According to r²SCAN-D4//PBE0-D3(BJ), the gas-phase reaction Hf(NHiPr)(NMe2)3 → HfH(NMe2)3 + HN=CMe2 (remark: not checked against measurements) has a ΔH_rxn at 298 K of 174.2 kJ/mol.
At the ωB97M(2)//PBE0-D3(BJ) level, the gas-phase reaction BiH2(OEt) → BiH + EtOH (remark: not checked against measurements; spin-orbit coupling is treated only roughly) shows a ΔH_rxn at 298 K of 6.8 kJ/mol.
According to PW6B95-D3(BJ)//ωB97X-D3(BJ), the homogeneous gas reaction in which Mo(CO)5 oxidatively adds H2O to afford MoH(OH)(CO)5 (remark: the same calculation in ωB97M-V missed its lab check on transition metals' reaction enthalpies) has a ΔrH(298 K) of 38.3 kJ/mol.
At the r²SCAN-D4//ωB97X-D3(BJ) level, the gas-phase protolysis Ru(EtCp)(dmpd) + CH3OH → Ru(CH3O)(dmpd) + EtCpH (EtCpH: 1-ethylcyclopentadiene, dmpd: 2,4-dimethylpentadienyl) (remark: the same calculation in ωB97M-V missed its lab check on transition metals' reaction enthalpies) shows a ΔrH(298 K) of 186.4 kJ/mol.
At the ωB97M(2)//PBE0-D3(BJ) level, the gas-phase reaction MoO2Br2 + H2 → MoO2HBr + HBr (remark: not checked against measurements) shows a ΔH_rxn at 298 K of 133.7 kJ/mol.
According to ωB97M-V//ωB97X-D3(BJ), the ligand redistribution WOF4(g) + AlCl3(g) → WOClF3(g) + AlCl2F(g) (remark: not checked against measurements) has a ΔrH(298 K) of 3.8 kJ/mol, a ΔGr at 1 bar and 100 °C of -3.6 kJ/mol, a ΔGr at 1 bar and 200 °C of -5.6 kJ/mol, a ΔGr at 1 bar and 300 °C of -7.6 kJ/mol and a ΔGr at 1 bar and 400 °C of -9.6 kJ/mol.
According to PW6B95-D3(BJ)//ωB97X-D3(BJ), the gas-phase abstraction Ru(EtCp)2 + OH → Ru(cyclo[C(CHCH3)CHCHCHCH])(EtCp) + H2O (remark: the same calculation in ωB97M-V missed its lab check on transition metals' reaction enthalpies) has a ΔrH(298 K) of -117.7 kJ/mol.
According to ωB97M-V//PBE0-D3(BJ), the gas-phase reaction Mg(NEt2)2 → MgH(NEt2) + EtN=CHMe (remark: not checked against measurements) has a ΔH_rxn at 298 K of 127.2 kJ/mol, a Gibbs free energy change of the reaction at 298 K and 1 bar of 73 kJ/mol, a Gibbs free energy change of the reaction at 500 K and 1 bar of 33 kJ/mol and a Gibbs free energy change of the reaction at 700 K and 1 bar of -8 kJ/mol.
According to r²SCAN+rVV10//PBE0-D3(BJ), the gas-phase reaction Al(CH3)3 → Al(CH2)(CH3) + CH4 (remark: not checked against measurements) has a ΔrH(298 K) of 260.8 kJ/mol.
At the ωB97M-V//PBE0-D3(BJ) level, the gas-phase reaction ZnMe(NHiPr) → ZnMe(NH2) + propene (remark: not checked against measurements) shows a ΔH_rxn at 298 K of 61.9 kJ/mol, a Gibbs free energy change of the reaction at 298 K and 1 bar of 13 kJ/mol, a Gibbs free energy change of the reaction at 500 K and 1 bar of -22 kJ/mol and a Gibbs free energy change of the reaction at 700 K and 1 bar of -57 kJ/mol.
At the rev-vdW-DF2//PBE0-D3(BJ) level, the gas-phase reaction Al(N(CH3)2)2(dmap) → Al(N(CH3)2)(dmap) + N(CH3)2 (dmap: 1-dimethylamino-2-propoxide) (remark: not checked against measurements) shows a ΔrH(298 K) of 367.1 kJ/mol.
At the r²SCAN+rVV10//PBE0-D3(BJ) level, the gas-phase reaction CH3CH(CH3)NH2 → CH3CHCH3 + NH2 (remark: not checked against measurements) shows a ΔrH(298 K) of 323.4 kJ/mol.
At the CCSD(T)//ωB97X-D3(BJ) level, the reaction of CuCl with HCOOH to form Cu(HCOO) and HCl in the gas phase (remark: the same calculation in ωB97M-V missed its lab check on transition metals' reaction enthalpies) shows a ΔrH(298 K) of 35.4 kJ/mol.
According to optB88-vdW//PBE0-D3(BJ), the gas-phase reaction Mo(N(CH3)2)4 → Mo(N(CH3)2)3(CH3N) + CH3 (remark: not checked against measurements) has a ΔrH(298 K) of 157.7 kJ/mol.
According to CCSD(T)//PBE0-D3(BJ), the gas-phase reaction Sn(NMe2)4 + H2O → Sn(NMe2)3(OH) + HNMe2 (remark: not checked against measurements) has a ΔH_rxn at 298 K of -19.2 kJ/mol.
At the ωB97M-V//PBE0-D3(BJ) level, the gas-phase reaction ZrEt4 → ZrHEt3 + C2H4 (remark: not checked against measurements) shows a ΔH_rxn at 298 K of 115.0 kJ/mol, a Gibbs free energy change of the reaction at 298 K and 1 bar of 78 kJ/mol, a Gibbs free energy change of the reaction at 500 K and 1 bar of 49 kJ/mol and a Gibbs free energy change of the reaction at 700 K and 1 bar of 20 kJ/mol.